* GaSe/BiOI bilayer: r2SCAN+rVV10 with HSE06 band edges band offset CBM(top layer) − CBM(bottom layer) 1.441 eV
* Ga(010) deposited on orthorhombic perovskite-structured SrHfO3(001): r2SCAN+rVV10 (remark: this method failed a lab check: a work of adhesion's change between two substrates) work of separation (WoS) 1.25 J/m^2, interfacial work of adhesion (bounded above by 2γ of the metal) 1.25 J/m^2, contact angle (CA) 93 degrees
* NiAs on a SiGe(001) substrate: r²SCAN γ_int 0.83 J/m^2
* SnSe2(0001) [P-3m1] covered by Ba3V2O8(0001) [R-3m]: r2SCAN+rVV10 work of interfacial separation 0.25 J/m^2, shortest interfacial contact distance 3.43 Å, dipole potential step across the interface -0.78 eV